Calculated properties

At the ωB97M-V//ωB97X-D3(BJ) level, the gas-phase reaction CH3C(O)OH + Si(O)(OSiH3)3 → CH2C(O)OH + Si(OH)(OSiH3)3 (second reactant: a molecular model of a non-bridging oxygen, which is an Si-O radical; surface modeled: silica) (remark: not checked against measurements) shows an enthalpy of reaction at 298 K of -96.0 kJ mol⁻¹, a ΔGr at 1 bar and 100 °C of -91.8 kJ mol⁻¹, a ΔGr at 1 bar and 200 °C of -91.6 kJ mol⁻¹, a ΔGr at 1 bar and 300 °C of -91.8 kJ mol⁻¹ and a ΔGr at 1 bar and 400 °C of -92.3 kJ mol⁻¹. According to CCSD(T)//PBE0-D3(BJ), the gas-phase reaction InH2(OiPr) → InH + iPrOH (remark: not checked against measurements) has a reaction enthalpy at 298 K of 32.9 kJ mol⁻¹. At the PBE0-D3(BJ)//ωB97X-D3(BJ) level, the gas-phase ligand exchange RhF6 + AlH(CH3)2 → RhHF5 + Al(CH3)2F (remark: not checked against measurements; a species has a lower, rearranged form) shows an enthalpy of reaction at 298 K of -247.5 kJ mol⁻¹. At the rev-vdW-DF2//PBE0-D3(BJ) level, the gas-phase reaction Ir(MeCp)(cod) → Ir(cyclo[CH2CH2CHCHCH2CHCHCH])(MeCp) + H (cod: 1,5-cyclooctadiene) (remark: not checked against measurements) shows a reaction enthalpy at 298 K of 371.3 kJ mol⁻¹. At the PBE0-D3(BJ) level, the gas-phase reaction AlH2(iBu) → AlH3 + Me2C=CH2 (remark: not checked against measurements) shows a reaction enthalpy at 298 K of 112.8 kJ mol⁻¹ and an entropy change of the reaction at 298 K and 1 bar of 142 J/(mol K). At the RPBE//PBE0-D3(BJ) level, the gas-phase reaction CH3NC(CH3)NCH2 → CH3NCCH2 + CH2NH (remark: not checked against measurements) shows a reaction enthalpy at 298 K of 90.2 kJ mol⁻¹. At the PW6B95-D3(BJ)//ωB97X-D3(BJ) level, the gas-phase reaction Hf(CH3O)4 + HCl → Hf(CH3O)3Cl + CH3OH (remark: the same calculation in ωB97M-V missed its lab check on transition metals' reaction enthalpies) shows an enthalpy of reaction at 298 K of -37.2 kJ mol⁻¹. According to PBE0-D3(BJ)//ωB97X-D3(BJ), the gas-phase reaction Ru(chd)(CO)2 + cyclo[NHSiH2NHSiH2] → RuH(cyclo[NSiH2NHSiH2])(chd)(CO)2 (second reactant: a molecular model of a silazane ring of two Si; surface modeled: silicon nitride; chd: 1,3-cyclohexadiene) (remark: not checked against measurements; the pair has a much lower bound form, so the molecule may stay on the site instead; a structure keeps a stray imaginary mode; the path may end in a higher isomer of the product) has an enthalpy of reaction at 298 K of 22.9 kJ mol⁻¹. According to RPBE//PBE0-D3(BJ), the gas-phase reaction Ta(CH3O)5 → Ta(CH3O)3(HCHO) + CH3OH (remark: not checked against measurements) has a reaction enthalpy at 298 K of 137.7 kJ mol⁻¹. At the PW6B95-D3(BJ)//ωB97X-D3(BJ) level, the gas-phase reaction SiCl3(CH2CH2CH3) + Si(NH2)4 → SiCl2(NH2)(CH2CH2CH3) + SiCl(NH2)3 (second reactant: a molecular model of an amino group; surface modeled: silicon nitride) (remark: not checked against measurements) shows an enthalpy of reaction at 298 K of -14.6 kJ mol⁻¹. At the CCSD(T)//ωB97X-D3(BJ) level, the vapor-phase ligand metathesis of Si(CH3)4 with BH3 giving SiH(CH3)3 and BH2CH3 (remark: not checked against measurements) shows an enthalpy of reaction at 298 K of -6.7 kJ mol⁻¹. At the PBE0-D3(BJ)//ωB97X-D3(BJ) level, the gas-phase metathesis of TiBr4 with SiH3N(CH3)2 to form Ti(N(CH3)2)Br3 and SiH3Br (remark: not checked against measurements) shows an enthalpy of reaction at 298 K of -12.1 kJ mol⁻¹. According to ωB97M(2)//PBE0-D3(BJ), the gas-phase reaction BH2Br → BBr + H2 (remark: not checked against measurements) has a reaction enthalpy at 298 K of 280.6 kJ mol⁻¹. According to PBE0-D3(BJ)//ωB97X-D3(BJ), the vapor-phase ligand metathesis of TiCl4 with SiH(CH3)3 giving TiHCl3 and SiCl(CH3)3 (remark: not checked against measurements) has an enthalpy of reaction at 298 K of 59.7 kJ mol⁻¹. According to ωB97M-V//ωB97X-D3(BJ), the gas-phase protolysis RhCp(CO)2 + CH3OH → Rh(CH3O)(CO)2 + CpH (remark: this method missed its lab check on transition metals' reaction enthalpies) has an enthalpy of reaction at 298 K of 179.5 kJ mol⁻¹, a ΔGr at 1 bar and 100 °C of 169.9 kJ mol⁻¹, a ΔGr at 1 bar and 200 °C of 167.7 kJ mol⁻¹, a ΔGr at 1 bar and 300 °C of 165.5 kJ mol⁻¹ and a ΔGr at 1 bar and 400 °C of 163.5 kJ mol⁻¹. At the PBE0-D3(BJ)//ωB97X-D3(BJ) level, the gas-phase oxygen atom transfer reaction RhCl(PF3) + N2O → RhOCl(PF3) + N2 (remark: the same calculation in ωB97M-V missed its lab check on transition metals' reaction enthalpies) shows an enthalpy of reaction at 298 K of -127.0 kJ mol⁻¹. At the r2SCAN-D4//PBE0-D3(BJ) level, the gas-phase reaction GeH3(OH) → GeH2 + H2O (remark: not checked against measurements) shows a reaction enthalpy at 298 K of 181.1 kJ mol⁻¹. According to r2SCAN-D4//PBE0-D3(BJ), the gas-phase reaction BBr3 + HF → BFBr2 + HBr has a reaction enthalpy at 298 K of -71.3 kJ mol⁻¹. At the r2SCAN-D4//ωB97X-D3(BJ) level, the gas-phase addition MoOCl3 + NH3 → Mo(NH2)(OH)Cl3 (remark: not checked against measurements) shows an enthalpy of reaction at 298 K of -9.4 kJ mol⁻¹. According to ωB97M(2)//PBE0-D3(BJ), the gas-phase reaction WOF4 + NH3 → WOF3(NH2) + HF (remark: not checked against measurements) has a reaction enthalpy at 298 K of 53.9 kJ mol⁻¹. According to ωB97M-V//PBE0-D3(BJ), the gas-phase reaction Al(CH3CH(CH2)CH3)2I → Al(CH3CH(CH2)CH3)I + CH3CH(CH2)CH3 (remark: not checked against measurements) has a reaction enthalpy at 298 K of 334.0 kJ mol⁻¹. According to PW6B95-D3(BJ)//ωB97X-D3(BJ), the homogeneous gas reaction MoO2Br2 + HI → MoO(OH)Br2I (addition route) (remark: not checked against measurements) has an enthalpy of reaction at 298 K of -2.4 kJ mol⁻¹. At the PBE0-D3(BJ)//ωB97X-D3(BJ) level, the gas-phase reaction HfCpCl3 + Si(O)(OSiH3)2 → Hf(OSi(OSiH3)2(cyclo[CHCHCHCHCH]))Cl3 (second reactant: a molecular model of a silanone, which is an Si=O; surface modeled: silica) (remark: not checked against measurements; the new group bends back onto the metal, which a surface may not allow) shows an enthalpy of reaction at 298 K of -228.3 kJ mol⁻¹. According to PBE0-D3(BJ)//ωB97X-D3(BJ), the silylation channel of the gas-phase Ta(CH3)3Cl2 + Si2H6 reaction leading to Ta(SiH3)(CH3)3Cl + SiH3Cl (remark: not checked against measurements) has an enthalpy of reaction at 298 K of 92.0 kJ mol⁻¹. At the ωB97M(2)//PBE0-D3(BJ) level, the gas-phase reaction Si(NEtMe)(OMe)3 → Si(NHMe)(OMe)3 + C2H4 (remark: not checked against measurements) shows a reaction enthalpy at 298 K of 80.5 kJ mol⁻¹. At the PBE0-D3(BJ)//ωB97X-D3(BJ) level, the gas-phase reaction Al(C2H5)3 + HI → Al(C2H5)2I + C2H6 shows an enthalpy of reaction at 298 K of -176.4 kJ mol⁻¹. According to CCSD(T)//PBE0-D3(BJ), the gas-phase reaction Ir(iPr-amd)(chd) + NH3 → Ir(NH2)(chd) + HiPr-amd (chd: 1,3-cyclohexadiene, iPr-amd: N,N'-diisopropylacetamidinato) (remark: not checked against measurements) has a reaction enthalpy at 298 K of 106.6 kJ mol⁻¹. At the ωB97M(2)//PBE0-D3(BJ) level, the gas-phase reaction Ni(CO)4 → Ni(CO)3 + CO (remark: the same calculation in ωB97M-V missed its lab check) shows a reaction enthalpy at 298 K of 157.2 kJ mol⁻¹. At the PBE0-D3(BJ) level, the gas-phase reaction Al(CH3O)(CH3)2 → Al(CH3O)(CH3) + CH3 (remark: not checked against measurements) shows a reaction enthalpy at 298 K of 332.0 kJ mol⁻¹ and a ΔrS(298 K, 1 bar) of 148 J/(mol K). At the PW6B95-D3(BJ)//ωB97X-D3(BJ) level, the gas-phase ligand exchange Cu(dmap)2 + BH3 → CuH(dmap) + BH2OCH(CH2N(CH3)2)(CH3) (dmap: 1-dimethylamino-2-propoxide) (remark: not checked against measurements) shows an enthalpy of reaction at 298 K of -55.8 kJ mol⁻¹. At the PW6B95-D3(BJ)//ωB97X-D3(BJ) level, the insertion reaction Al(CH3)2Cl + SiCl2 → Al(SiCl3)(CH3)2 in the gas phase shows an enthalpy of reaction at 298 K of -73.3 kJ mol⁻¹. According to PW6B95-D3(BJ)//ωB97X-D3(BJ), the vapor-phase ligand metathesis of SiCl(CH3)3 with SiH2Cl2 giving SiCl2(CH3)2 and SiH2ClCH3 (remark: not checked against measurements) has an enthalpy of reaction at 298 K of -12.7 kJ mol⁻¹.